Computed values

When a zinc dopant on an indium site in rhombohedral KInO$_{2}$ (potassium indium oxide) (R-3m, rhombohedral) (substitution level 1/7) is calculated with DFT-r2SCAN, the total spin moment per cell is 1 μ_B and the maximum site-projected spin moment is 0.139 μ_B.

We ran optB88-vdW on a neutral barium vacancy defect in tetragonal Ba$_{4}$CaF$_{10}$ (barium calcium fluoride) (I4/m, tetragonal) (30-atom simulation cell) and found that its total spin moment per cell is 2 μ_B and its maximum site-projected spin moment is 0.492 μ_B.